Task: estimate the DFT-LDA result for AuInCl₄ [C2/m, monoclinic] (remark: doubtful: it includes the strain energy of another functional's geometry).
Answer: formation energy -1.0 eV per atom

Task: estimate the SevenNet-0 (machine-learned potential) result for Hf₂Zr₄CB₅ [P3m1, trigonal].
Answer: formation energy -0.5 eV per atom

Q: What does SevenNet-0 (machine-learned potential) give for La₂Y₃LuO₉ [Cm, monoclinic]?
A: The formation energy is -3.5 eV per atom.

Task: estimate the PET-OMAD-S+D3(BJ) (machine-learned potential) result for Sc2CaS4 [Fd-3m].
Answer: formation energy -2.1 eV per atom